| crystal | case | functional | remark | result |
|---|---|---|---|---|
| hexagonal lanthanum sesquioxide | Si–vacancy defect pair (Si_La–Va_La), charge -2, C1 but nearly Cs symmetry, local vibrational mode: the 2nd highest of 5, mainly a stretch of O-Si | r2SCAN meta-GGA | - | share of the mode's kinetic energy (on an O 1.65 Å from the defect's Si) 0.50; share of the mode's kinetic energy (on the defect's Si) 0.30; share of the mode's kinetic energy (on an O 1.64 Å from the defect's Si) 0.16; angle of the motion from the c axis (for the defect's Si) 39 degrees |
| CoCp(CO)2 adsorbed on bare β-Si3N4(0001) | molecular adsorption, coverage 0.67 nm⁻² | r²SCAN+rVV10 | the surface is metastable, as it has a lower form | deformation energy of the surface 3.33 eV; deformation energy of the adsorbate 4.83 eV; interaction energy of the deformed adsorbate and surface -14.55 eV; nonlocal dispersion term of the adsorption energy -0.60 eV |
| diffusion of the pair of substitutional As and a vacancy on Si sites along the Σ9 (221)[1-10] symmetric tilt grain boundary in diamond-cubic Si | charge 0 | r2SCAN meta-GGA | not checked against measurements | segregation energy from the same defect in bulk Si (negative if bound) -0.52 eV |
| conversion of adsorbed cyclic CCCHCHCH into adsorbed CHCHCHCC on Ni2Al3(10-11) with Al termination | - | harmonic transition-state theory on optB88-vdW//rev-vdW-DF2 | the same calculation in rev-vdW-DF2 missed its lab check on barriers | log10 of the forward rate constant in s⁻¹ (200 °C) -7.1; log10 of the forward rate constant in s⁻¹ (300 °C) -3.5; log10 of the forward rate constant in s⁻¹ (400 °C) -1.0; log10 of the backward rate constant in s⁻¹ (300 °C) 0.7 |